Calculated properties

calcium and silicon co-doped Al0.67Sc0.33N, hexagonal BN-like polymorph with planarity enforced, 8.33% and 8.33% of cation sites respectively, no applied stress, one SQS realization with cell contents Al24Sc16Si4Ca4N48 | r2SCAN+rVV10 | effective coordination number of Ca 4.9 | mean bond length of Ca 2.280 Å | effective coordination number of N 4.2 | mean bond length of N 2.007 Å